Q: What does LAK give for TiMoN$_{2}$ (R$\bar{3}$m, #166)?
A: The density of states within about 0.2 eV of the Fermi level is 0.509 states/eV per atom and the mean Fermi velocity is 5.374 10⁵ m/s.

Task: estimate the AM05 result for BaAlSi (P$\bar{6}$m2, #187) (-1.5% biaxial strain in the (0001) plane).
Answer: density of states within about 0.2 eV of the Fermi level 0.577 states/eV per atom, mean Fermi velocity 4.208 10⁵ m/s, energy relative to the unstrained cell 5.669 meV/atom and mean in-plane stress, positive in tension -2.289 GPa

Task: estimate the DFT-PBEsol result for CaCdGe (P-62m) (remark: doubtful).
Answer: density of states within about 0.2 eV of the Fermi level 0.107 states/eV per atom

Q: What does optB88-vdW give for 1T-platinum ditelluride?
A: The density of states within about 0.2 eV of the Fermi level is 0.411 states/eV per atom, the shear modulus (Hill average) is 26.91 GPa, the Young's modulus (Hill average) is 67.76 GPa, the elastic constant C11 is 135.6 GPa, the elastic constant C12 is 43.59 GPa and the elastic constant C13 is 28.15 GPa.

Task: estimate the DFT-r2SCAN result for NbWC (P3m1, #156) (+1% uniaxial strain along [11-20]).
Answer: density of states within about 0.2 eV of the Fermi level 0.343 states/eV per atom and mean Fermi velocity 6.613 10⁵ m/s

Task: estimate the DFT (LDA) result for NbN (Fm-3m) (remark: doubtful).
Answer: density of states within about 0.2 eV of the Fermi level 0.432 states/eV per atom

Task: estimate the DFT-PBEsol result for SrInVO$_{4}$ (I4mm, #107) (on the lattice of SrInCrO4).
Answer: density of states within about 0.2 eV of the Fermi level 0.381 states/eV per atom

Task: estimate the DFT-PBEsol result for VTiGe$_{2}$ (Cmmm, #65).
Answer: density of states within about 0.2 eV of the Fermi level 0.718 states/eV per atom and mean Fermi velocity 3.015 10⁵ m/s

Q: What does DFT-r2SCAN give for HfMoCN (P3m1) (-1.2% biaxial strain in the (0001) plane)?
A: The density of states within about 0.2 eV of the Fermi level is 0.740 states/eV per atom, the mean Fermi velocity is 3.067 10⁵ m/s, the energy relative to the unstrained cell is 4.641 meV/atom and the mean in-plane stress, positive in tension is -4.343 GPa.

Task: estimate the DFT-PBE result for ZrAgZnC$_{2}$ (I$\bar{4}$m2, #119).
Answer: density of states within about 0.2 eV of the Fermi level 0.436 states/eV per atom

Q: What does DFT-PBEsol give for Zr$_{2}$InC MAX phase (-3% uniaxial strain along [0001], other dimensions held)?
A: The density of states within about 0.2 eV of the Fermi level is 0.300 states/eV per atom, the energy relative to the unstrained cell is 12.81 meV/atom and the uniaxial stress, positive in tension is -7.684 GPa.

Q: What does DFT-r2SCAN give for SnZn$_{3}$O$_{4}$ (P4/mmm, #123)?
A: The density of states within about 0.2 eV of the Fermi level is 0.084 states/eV per atom.

Task: estimate the GFN1-xTB (tight binding) result for ordered Sn$_{0.125}$Si$_{0.375}$Ge$_{0.5}$ (P3m1, #156) (+0.5% biaxial strain in the (11-20) plane).
Answer: density of states within about 0.2 eV of the Fermi level 0.056 states/eV per atom, energy relative to the unstrained cell 0.448 meV/atom and mean in-plane stress, positive in tension 0.604 GPa

Task: estimate the DFT-PBEsol result for NbRh (Pmma) (-2% uniaxial strain along [010]).
Answer: density of states within about 0.2 eV of the Fermi level 0.972 states/eV per atom, mean Fermi velocity 4.203 10⁵ m/s and uniaxial stress, positive in tension -7.366 GPa

Q: What does DFT-PBEsol give for W2MoCrN4 (P-3m1) (-3% uniaxial strain along [0001], other dimensions held) (remark: doubtful: the average over energy may be far from the value at the Fermi level itself, and can even change the other way)?
A: The density of states within about 0.2 eV of the Fermi level is 0.435 states/eV per atom.

Task: estimate the DFT-PBEsol result for BaAg$_{2}$As$_{2}$ (I4/mmm, #139) (+4.5% uniaxial strain along [100]).
Answer: density of states within about 0.2 eV of the Fermi level 0.376 states/eV per atom, energy relative to the unstrained cell 9.838 meV/atom and uniaxial stress, positive in tension 3.116 GPa

Task: estimate the r2SCAN+D3(BJ) result for PbP (P4/mmm).
Answer: density of states within about 0.2 eV of the Fermi level 0.501 states/eV per atom

Q: What does DFT-PBEsol give for RuNiGeSi (Pm, #6) (remark: doubtful)?
A: The density of states within about 0.2 eV of the Fermi level is 0.250 states/eV per atom.

Task: estimate the DFT-PBEsol result for InGaAsSb (P3m1) (+1% biaxial strain in the (0001) plane).
Answer: density of states within about 0.2 eV of the Fermi level 0.121 states/eV per atom

Q: What does RPBE give for Ta$_{2}$Nb$_{3}$C$_{2}$N$_{3}$ (Amm2, #38)?
A: The density of states within about 0.2 eV of the Fermi level is 0.500 states/eV per atom.

Task: estimate the DFT-PBEsol result for InBAsSb (Pmm2, #25) (at 3 GPa).
Answer: density of states within about 0.2 eV of the Fermi level 0.345 states/eV per atom and mean Fermi velocity 7.484 10⁵ m/s

Q: What does DFT-PBE give for ordered Si$_{0.5}$Ge$_{0.5}$ (I$\bar{4}$m2, #119)?
A: The density of states within about 0.2 eV of the Fermi level is 0.363 states/eV per atom.

Task: estimate the DFT-r2SCAN result for Lu$_{2}$GaP$_{3}$ (P$\bar{6}$m2, #187) (remark: doubtful).
Answer: density of states within about 0.2 eV of the Fermi level 0.206 states/eV per atom

Task: estimate the DFT-r2SCAN result for Ti$_{2}$CoCu (P4/mmm, #123) (+1% biaxial strain in the (100) plane).
Answer: density of states within about 0.2 eV of the Fermi level 0.751 states/eV per atom, mean Fermi velocity 3.187 10⁵ m/s and largest spin moment on one atom 1.333 μB